First-principles data

| compound | space group | theory | result |
|---|---|---|---|
| ZnRh₃La₂ | R3̄m | HSE | DOS near E_F (about ±0.2 eV) 0.349 states/eV per atom; polycrystalline shear modulus in the Voigt-Reuss-Hill approximation 36.10 GPa; E_Hill 97.72 GPa; single-crystal elastic constant C11 164.7 GPa; single-crystal elastic constant C12 59.10 GPa; single-crystal elastic constant C13 87.41 GPa |
| CuFe2CoNi | P4mm | HISS | DOS near E_F (about ±0.2 eV) 0.309 states/eV per atom; degree of spin polarisation around E_F -42.52 %; largest atomic spin magnetic moment 3.183 Bohr magnetons |